Computed values

According to GAM, a neutral vacant tellurium site (site 5 of 6) in MgCdZn4Te6 in Pmm2 (24-atom cell, μ_i = μ_i(pure element)) (remark: doubtful: it includes the strain energy of another functional's geometry) has a ΔE_f of 2.12 eV.
At the r2SCAN+D3(BJ) level, the (10-10) BaPdIn surface in P-62m (20.1 Å thick) shows a theoretical bandgap energy of 0.00 eV.
At the GGA-PBEsol level, tungsten on the indium site in phi-AgIn2 (1/16 substitution) shows an electronic DOS in a window of about ±0.4 eV centered on the Fermi energy of 0.472 states/eV per atom.
According to HSE, a neutral vacant oxygen site (site 1 of 5) in Ba2VPO7 in Cm (33-atom cell, μ_i = μ_i(pure element)) has a ΔE_f of 4.45 eV.
According to r2SCAN+D3(BJ), the (11-20) Y2CF2 surface in P-3m1 (10.9 Å thick) has an IP of 3.09 eV.
According to SG4, the (1 0 0) CoAuCu4Sn6 surface in C2/m (12.5 Å thick) (remark: doubtful: it includes the strain energy of another functional's geometry) has an E_surf of 1.19 J/m2.
According to HSE, the (101) surface of W5Mo in P4/mmm (12.0 Å film) has a workfunction of 4.02 eV.
According to MACE-MPA-0 (machine-learned potential), neutral xenon at an interstitial site in CsCaN3O6 in R3 (44-atom cell, μ_i = μ_i(pure element)) has a ΔE_f of 2.45 eV.